DFT results

At the PBE0-D3(BJ)//ωB97X-D3(BJ) level, the gas-phase ion-pair formation e⁻ + ZnCl2(SMe2) → ZnCl(SMe2)⁺ + Cl⁻ + e⁻ (remark: not checked against measurements) shows a thermochemical onset at 0 K of 6.98 eV.